DFT results

## tetragonal CrRhPtPd [#99], +1.5% biaxial strain in the (100) plane
MACE-MPA-0 (machine-learned potential) results
energy relative to the unstrained cell: 8.513 meV/atom
mean in-plane stress, positive in tension: 6.169 GPa